TaPt₈ in I4/mmm was studied in SevenNet-0 (machine-learned potential), where its lowest optical phonon at the zone centre (negative if imaginary) equals 48.18 cm⁻¹. Y₂In₃Ga₃N₈ in P3m1 was studied in SCAN, where its calculated smallest direct gap equals 0.835 eV. Y₃InN in Pm3̄m was studied in DFT (r2SCAN), where its highest zone-centre vibration of the computed cell equals 406.7 cm⁻¹, its Poisson's ratio (Hill average) equals 0.198, its longitudinal speed of sound in a polycrystal equals 5.605 km/s, its transverse speed of sound in a polycrystal equals 3.441 km/s and its elastic Debye temperature equals 402.0 K. Within DFT (PBEsol), MgSc₂CSb in P4/mmm is found to have a density of states within about 0.2 eV of the Fermi level of 0.397 states/eV per atom, a shear modulus (Hill average) of 74.90 GPa, a Young's modulus (Hill average) of 179.2 GPa, an elastic constant C11 of 215.8 GPa, an elastic constant C12 of 43.59 GPa and an elastic constant C13 of 45.17 GPa.